Calculated properties

ωB97M(2) with measured sublimation enthalpies predicts that the reaction NiCp2(g) + CH3CH(CH3)OH(g) → Ni(s) + 2 CpH(g) + CH3C(CH3)O(g) (remark: the same calculation in ωB97M-V missed its lab check) has a heat of reaction at 298 K (ΔH) of 0.79 eV.

GGA-PBEsol predicts that a single Ag atom adsorbed on Cu(100) at a biaxial strain of −1.5% (remark: the same calculation in r2SCAN+rVV10 missed its lab check on metal adatoms) has an atomic adsorption energy with respect to the isolated atom (negative means binding) of -2.765 eV.

PBE0-D3(BJ)//ωB97X-D3(BJ) predicts that the gas-phase dissociative ionization e⁻ + MoF5(hmds) → MoF4(hmds)⁺ + F + 2 e⁻ (hmds: bis(trimethylsilyl)amido) (remark: not checked against measurements) has a 0 K thermochemical limit for the reaction of 10.68 eV.

HSE06 ΔSCF on r2SCAN+rVV10 geometries gives a surface Ga atom (bonded to 3 O, and to Br of the adsorbate; 0.1 Å below the adsorbate-free surface's top heavy atom; Ga-O 1.81 to 1.87 Å, Ga-adsorbate Br 2.41 Å) beside reacted HBr (split into Br (on Ga) and H (on O)) on bare β-Ga2O3(010) (coverage 0.73 per nm²) (remark: its lab check passed, but had no case like this; the surface is metastable, as it has a lower form; its calibration, in a metal, may not carry over; other products may be lower) a Ga 2p3/2 binding energy (referenced to the vacuum level of the adsorbate-free surface, calibrated to one measured line) of 1124.12 eV.

r2SCAN+rVV10//rev-vdW-DF2 predicts that the loss of one H atom from adsorbed (CH3)2NNH2 to the Ir(111) surface, leaving CH3N(CH2)NH2* and H*, at a CH2CHCH2 precoverage of 2.9 per nm² (surface cell area 1.03 nm²) (remark: the same calculation in rev-vdW-DF2 missed its lab check on clean surfaces' barriers; the layer rearranges into a higher form than its reference, and a lower one may exist; any barrier to entering the layer is left out) has an E_a,app (from the gas-phase reactant) of -0.76 eV.

GGA-PBEsol gives copper on Sc sites in the Al3Sc(111) / Ta-terminated WC-type TaN(0001) coincidence interface (solute coverage 1 atom per 0.87 nm², 1:4 coincidence cell, 0° rotation, TaN strained -1.6% and -1.6%) (remark: not checked against measurements; an idealized interface, with no sites tried inside the TaN) an energy change on moving the solute from a substitutional site in bulk Al3Sc to the most stable segregation site of -0.57 eV.

HSE06 on r2SCAN geometries gives an O atom (bonded to 4 In; 3.44 Å from the defect) at an O vacancy (charge 0; the missing O was bonded to 2 In and 1 Ga; nearest metals In at 1.7 Å, Ga at 1.8 Å, In at 2.6 Å, Zn at 3.7 Å and Ga at 3.8 Å) in non-crystalline In–Ga–Zn oxide with [In]:[Ga]:[Zn] = 10:1:1 (remark: such values missed their lab check; a learned potential made the glass; the sign means little, as η is near 1) a C_Q(¹⁷O) of -2.71 MHz.

harmonic transition-state theory on optB88-vdW//rev-vdW-DF2 predicts that Mo(NH3)(CO)4* → Mo(CO)4* + NH3* on the Mo/N-terminated β-Mo2N(001) surface (remark: the same calculation in rev-vdW-DF2 missed its lab check on barriers; only an estimate, as no saddle converged) has a log10 k_f(200 °C) in s⁻¹ of 6.9, a log10 k_f(300 °C) in s⁻¹ of 8.0 and a log10 k_f(400 °C) in s⁻¹ of 8.7.

HSE06-D3(BJ)//r2SCAN+rVV10 predicts that the etch step HBr(g) → Br (on 2 Zn) + H (on 1 O), with the surface's O-Zn formed, and F-Zn and O-Zn parted (HBr splitting its H-Br bond, starting over Zn and O) on wurtzite ZnO(10-10) fluorinated to 11.9 F nm⁻² (1.34 nm² surface cell) (remark: not checked against measurements; other bonds change too; the surface is metastable, as it has a lower form) has an energy of the same dissociation from the separated reactants to its lowest product found, which may be bonded otherwise than in the equation of -1.58 eV.

rev-vdW-DF2 gives CH3N(CH2)CH2CH2N(CH3)CH3 adsorbed on the I-precovered (2.2 nm⁻²), Al/Co-terminated CoAl(110) surface (surface cell area 0.91 nm²) a d_C–C of the adsorbed species of 1.53 Å.

r2SCAN ΔSCF on r2SCAN+rVV10 geometries predicts that an F atom (in F5W; bonded to W; F-W 1.88 Å) of the adsorbed product of the step WF6 → WF5* + F* on bare InP(110) (coverage 0.68 per nm²) (remark: not checked against measurements; the product may have lower forms; less sure, as electrons probably drifted into a level that the hole pulls down) has a F 1s BE shift (reference: F attached to W in WF6 vapor) of -4.15 eV and a core-hole screening part of the F 1s CLS relative to F bonded to W in an isolated WF6 molecule of -2.55 eV.

r2SCAN with half a core hole predicts that an O atom (neighbours Ga at 1.82 Å (which has 4 O), Zn at 1.91 Å (4 O), Zn at 2.04 Å (4 O)) in a-Ga-Zn-O (cation ratio Ga:Zn = 1:1) (undefected host, quenched structure no. 7, broadening width 1 eV, energies corrected to reproduce the experimental peak in ZnO) (remark: such values missed their lab check; a learned potential made the glass) has an oxygen K-edge photoabsorption onset (defined by σ reaching 0.25 Mb) of 532.00 eV, an intensity-weighted mean energy of the O K-edge absorption (528–548 eV) of 538.83 eV, an O K-edge XAS peak position (1st of 2 peaks) of 537.0 eV and an energy of the 2nd of 2 maxima in the oxygen K-edge X-ray absorption spectrum of 544.2 eV.